{"formula": "thermal ALD of W on W(110) from W(CO)6, then H2O", "case": "doses: 10 Pa for 2 s then 100 Pa for 10 s, with 5 s purges", "xc": "a mean-field microkinetic model on rev-vdW-DF2 (worse than guessing on published processes)", "remark": "this model missed its lab check; the model has no sink for the precursor's carbon, so any that stays limits growth; saturation is unsure, as dense layers rebuild the surface; self-limited growth, with solid W17O47 favoured", "net growth per cycle (GPC) of W at 400 °C [atoms/nm²]": 0.30}